DFT results

| formula | space group | system | method | result |
|---|---|---|---|---|
| MnSn3 | Cmce | (100) face, outermost layer 2 Sn, subsurface Mn | r²SCAN | work function φ 4.22 eV |
| AsAuO4 | Cc | - | r2SCAN+rVV10 | single-layer thickness (outermost atoms, center to center) 3.76 Å; bulk layer spacing d 5.28 Å; minimum interatomic separation between neighbouring layers 2.76 Å |